Calculated properties

Formula & Symmetry & Case & Theory & Result \\
\hline
N2 S1 Zr2 & P$\bar{3}$m1 & - & PBEsol on HSE06 bands with spin–orbit coupling & orientation-averaged electron mobility at 300 K 199.2 cm² V⁻¹ s⁻¹; 300 K electron mobility parallel to the basal plane 238.3 cm² V⁻¹ s⁻¹; electron mobility along the c axis at 300 K 121.0 cm² V⁻¹ s⁻¹; electron mobility parallel to the applied stress at 300 K 121.0 cm² V⁻¹ s⁻¹; mean transverse electron mobility (⊥ to the loading axis, 300 K) 238.3 cm² V⁻¹ s⁻¹; directionally averaged hole mobility at 300 K 195.0 cm² V⁻¹ s⁻¹ \\
Al1 In1 N4 Sc2 & Cmmm & (100)-plane biaxial strain: -1% & PBEsol on HSE06 bands with spin–orbit coupling & orientation-averaged electron mobility at 300 K 310.5 cm² V⁻¹ s⁻¹; electron mobility perpendicular to the strained plane at 300 K 455.1 cm² V⁻¹ s⁻¹; directionally averaged hole mobility at 300 K 259.2 cm² V⁻¹ s⁻¹; mean μ$_{p}$ within the strained plane at T = 300 K 284.0 cm² V⁻¹ s⁻¹; mobility of holes along the normal to the strained plane at T = 300 K 209.7 cm² V⁻¹ s⁻¹ \\
Ge1 K1 Sb1 & P3m1 & - & PBEsol on HSE06 bands with spin–orbit coupling & orientation-averaged electron mobility at 300 K 3111 cm² V⁻¹ s⁻¹; 300 K electron mobility parallel to the basal plane 3713 cm² V⁻¹ s⁻¹; electron mobility along the c axis at 300 K 1908 cm² V⁻¹ s⁻¹; directionally averaged hole mobility at 300 K 297.5 cm² V⁻¹ s⁻¹; in-plane (ab) hole mobility at 300 K 162.0 cm² V⁻¹ s⁻¹; μ$_{h}$ (∥ c, 300 K) 568.4 cm² V⁻¹ s⁻¹ \\
In1 N4 P1 Zn2 & I$\bar{4}$ & - & PBEsol on HSE06 bands with spin–orbit coupling & orientation-averaged electron mobility at 300 K 415.9 cm² V⁻¹ s⁻¹; 300 K electron mobility parallel to the basal plane 419.0 cm² V⁻¹ s⁻¹; electron mobility along the c axis at 300 K 409.6 cm² V⁻¹ s⁻¹; directionally averaged hole mobility at 300 K 26.02 cm² V⁻¹ s⁻¹; in-plane (ab) hole mobility at 300 K 33.91 cm² V⁻¹ s⁻¹; μ$_{h}$ (∥ c, 300 K) 10.21 cm² V⁻¹ s⁻¹ \\